Calculated properties

CuCl2(001), ligand transfer Cl* + Zn(C2H5)2 → C2H5* + ZnCl(C2H5), which hands C2H5 to a top Cu atom (originally bonded to 4 Cl), 1.67 nm² cell; r2SCAN+rVV10 (remark: a lower magnetic state may exist); zero-point correction to the transition-state energy (relative to the separated reactants): -0.04 eV
a-SiOCN (11 at.% H, Si40O40N18C10H14 supercell), reaction Si-C + H2 → Si-H + H-C of one molecule with one Si-C bond, at one 1.98 Å bond picked for a low product, with the attacked Si bonded to 3 O and 1 C, and the leaving C to 2 H and 2 Si at angles of 101°, 102° and 140° to the bond; r2SCAN+rVV10 (remark: the glass is a bond-switching model; other bonds change too); zero-point correction to the transition-state energy (relative to the free gas and the empty glass): 0.13 eV
(101) surface of α-cristobalite SiO2 with a single-silanol density of 4.9 nm⁻², etch step (*NH)(*O)2SiF + HF(g) + NH3(g) → (*NH)(*O)SiF2 + *OH + NH3(g) (HF breaking the Si-O back bond, with NH3 as the proton's relay; NH in place of one of the site's O neighbours), 1.63 nm² cell; r2SCAN+rVV10 (remark: the saddle may be that of another motion); zero-point correction to the transition-state energy (relative to the separated reactants): 0.17 eV
hydroxylated rutile SnO2 (110) surface with terminal and bridging OH densities of 4.7 and 4.7 nm⁻² respectively, reaction O-H* + HfCl4 → O-HfCl3* + HCl (first ligand exchange), 1.29 nm² cell; r2SCAN+rVV10 (remark: sensitive to the slab's thickness); zero-point correction to the transition-state energy (relative to the separated reactants): -0.04 eV; zero-point correction to the reaction energy (from the separated reactants to the separated products): -0.12 eV
clean Ge(001)-2×1, reaction PH3(g) → PH2* + H* (dissociative adsorption; PH2 goes to the Ge atom and H to the P atom) at the two atoms of one dimer (bare Ge and bare P), 2.56 nm² cell; r2SCAN+rVV10; zero-point correction to the transition-state energy (relative to the separated reactants): -0.02 eV; zero-point correction to the reaction energy (from the separated reactants to the product): 0.07 eV
bridged organosilica glass (SiCOH) with 25% CH2 and 75% O bridges (simulated as Si32C16O48H32), reaction Si-C + H2 → Si-H + H-C of one molecule with one Si-C bond, at one 1.86 Å bond picked as typical, with the attacked Si bonded to 2 O and 2 C, and the leaving C to 2 H and 2 Si at angles of 107°, 110° and 115° to the bond; r2SCAN+rVV10 (remark: the glass is a bond-switching model; other bonds change too); zero-point correction to the transition-state energy (relative to the free gas and the empty glass): 0.14 eV
Si46N32C26H28 model of a-SiCN:H at 21 at% H, reaction Si-H + HF → Si-F + H2 of one molecule with one Si-H bond, at one 1.49 Å bond picked for a low transition state, with the attacked Si bonded to 1 H, 1 N and 2 C, and the leaving H to 1 Si; r2SCAN+rVV10 (remark: the glass is a bond-switching model; other bonds change too; this glass's gap and easiest reactions may be those of defects; the highest of 2 saddles; a higher saddle may lie on the way); zero-point correction to the transition-state energy (relative to the free gas and the empty glass): -0.04 eV
bare Ru(0001) slab, reaction C5H14NSi* + H2O → SiMe3(NMe2) + OH* at a full inhibitor layer of (dimethylamino)trimethylsilane (bound by SiMe3(NMe2) → SiC5H14N* + ½ H2; 1.9 per nm²), 1.57 nm² cell; r2SCAN+rVV10; zero-point correction to the transition-state energy (relative to the separated reactants): -0.07 eV
Si36N22C28H54 model of a-SiCN:H at 39 at% H, reaction Si-N + NH3 → Si-NH2 + H-N of one molecule with one Si-N bond, at one 1.77 Å bond picked for a low transition state, with the attacked Si bonded to 3 N and 1 C, and the leaving N to 3 Si at angles of 118° and 122° to the bond; r2SCAN+rVV10 (remark: the glass is a bond-switching model; rough, as the saddle's unstable mode wasn't resolved); zero-point correction to the transition-state energy (relative to the free gas and the empty glass): 0.12 eV
amorphous phase of As2Se3, reaction As-Se + H2O → As-OH + H-Se of one molecule with one As-Se bond, at one 2.5 Å bond picked as typical, with the attacked As bonded to 3 Se, and the leaving Se to 2 As at an angle of 88° to the bond; r2SCAN+rVV10 (remark: a learned potential made the glass; the attacked bond doesn't fully break); zero-point correction to the transition-state energy (relative to the free gas and the empty glass): -0.07 eV; zero-point correction to the reaction energy (from the free gas and the empty glass): -0.02 eV
clean (111) surface of silicon in its 2×2 adatom reconstruction, reaction PH3(g) → PH2* + H* (dissociative adsorption; PH2 goes to the Si rest atom and H to the Si adatom) at an adatom and the nearest rest atom (bare Si and bare Si), 1.54 nm² cell; r2SCAN+rVV10; zero-point correction to the transition-state energy (relative to the separated reactants): 0.05 eV; zero-point correction to the reaction energy (from the separated reactants to the product): 0.06 eV
amorphous phase of Al2SiO5, reaction Al-O + H2O → Al-OH + H-O of one molecule with one Al-O bond, at one 1.87 Å bond picked as typical, with the attacked Al bonded to 5 O, and the leaving O to 4 Al at angles of 84°, 123° and 138° to the bond; r2SCAN+rVV10 (remark: a learned potential made the glass; the highest of 2 saddles); zero-point correction to the transition-state energy (relative to the free gas and the empty glass): 0.11 eV